Formula & Space group & Case & Method & E_surf [J m⁻²] \\
\hline
PdNiGeSi & Pmc2₁, no. 26 & (010) face, t_film = 11.9 Å & GGA-PBEsol & 1.85 \\